Within ωB97M-V//ωB97X-D3(BJ), gaseous AsO(OH)2 (name: dihydroxooxoarsenic) (remark: spin-contaminated) is found to have an O 2p component of the MO emptied upon vertical ionization of 47 %, an As 4p component of the MO emptied upon vertical ionization of 25 % and an As 4s component of the MO emptied upon vertical ionization of 22 %.